{"formula": "interstitial hydrogen near the interfaces of a Hf0.5Zr0.5O2/SiO2 bilayer dielectric on Si(001)", "case": "depth 0.7 Å in the amorphous SiO2, from interface 2 (the first interface between SiO2 and Hf0.5Zr0.5O2), 1 O neighbours in charge state +1, 1 Hf in charge state -1", "xc": "TASK", "remark": "one site in one model; shallow levels aren't counted; its depth differs with its charge", "thermodynamically stable charge state with the Fermi level at the Si valence band maximum [e]": 1, "charge state of lowest formation energy at the Si conduction band minimum [e]": -1}